First-principles data

Formula	Space group	Case	Theory	Remark	Result
W2MoSe4Te2	P3m1	(0001) plane strained biaxially by +1.5%, remaining dimensions unchanged	SCAN	-	hole conductivity effective mass (directional harmonic mean) 0.892 m₀
MgZn3S3Te	P3m1	-	r2SCAN	-	hole conductivity effective mass (directional harmonic mean) 0.331 m₀
Ag3TlTiS4	P-43m	-	BEEF-vdW	-	hole conductivity effective mass (directional harmonic mean) 0.832 m₀; isotropic shear modulus μ (Hill approximation) 5.23 GPa; E_Hill 14.79 GPa; C11 46.32 GPa; C12 20.45 GPa
Sr2LaNbO6	C2/m	-	PBEsol	-	hole conductivity effective mass (directional harmonic mean) 3.280 m₀; isotropic shear modulus μ (Hill approximation) 46.45 GPa; E_Hill 124.7 GPa; Poisson's ratio (Voigt–Reuss–Hill average) 0.343; longitudinal sound velocity vl (polycrystalline) 5.884 km/s
Ag2Sc2Te3Se	Pc	-	LDA	-	hole conductivity effective mass (directional harmonic mean) 1.130 m₀
K2CdCl2Br2	I4/mmm	-	LDA+U	doubtful	hole conductivity effective mass (directional harmonic mean) 1.458 m₀
C11H17NO3	P1	-	HSE06+D3	doubtful	hole conductivity effective mass (directional harmonic mean) 5.911 m₀
C4Cl6Ge2O4Ru	P21/c	pressurized to 3 GPa	r²SCAN+D3(BJ)	doubtful	hole conductivity effective mass (directional harmonic mean) 3.203 m₀
Mg2SiO4	P-3m1	(0001) plane strained biaxially by -2.4%, remaining dimensions unchanged	r2SCAN	-	hole conductivity effective mass (directional harmonic mean) 3.474 m₀; average in-plane stress (tensile positive) -7.534 GPa
C26H8F4N4S2	P21/c	pressurized to 1 GPa	r2SCAN	doubtful: the result may have an error that comes from the set-up or the analysis	hole conductivity effective mass (directional harmonic mean) 3.771 m₀
Cs2SrSnGeSe4	Cm	-	mBJ	doubtful	hole conductivity effective mass (directional harmonic mean) 0.685 m₀
SnPS3	R-3	-	r²SCAN+rVV10	-	hole conductivity effective mass (directional harmonic mean) 0.683 m₀
BaAl2ZrO6	P21/c	pressurized to 10 GPa	r²SCAN+rVV10	-	hole conductivity effective mass (directional harmonic mean) 1.490 m₀
C6H6BrN	P21/m	-	r²SCAN+D3(BJ)	doubtful	hole conductivity effective mass (directional harmonic mean) 5.296 m₀
Ba6HfTi3O14	Amm2	lattice parameters set to Ba6HfZr3O14 values	r2SCAN	doubtful	hole conductivity effective mass (directional harmonic mean) 5.090 m₀
KCNS	Pbcm	-	LDA	doubtful	hole conductivity effective mass (directional harmonic mean) 1.259 m₀